Compound, Symmetry, Functional, Wavenumber of the lowest-lying optical phonon at the Brillouin zone centre (negative if imaginary) [1/cm]
Mo4RhPt, F-43m, PET-OMat-S (machine-learned potential), 77.43
BaPtSn, P2_13, PET-OMat-S (machine-learned potential), 28.05